First-principles data

PBEsol run on AlAsO4 (F-43m) (remark: doubtful) finished: hole effective mass (harmonic mean over directions) = 1.765 mₑ
r2SCAN run on In₄Te₃ (R3̄m) finished: lowest zone-center optical phonon frequency (negative if imaginary) = 45.55 1/cm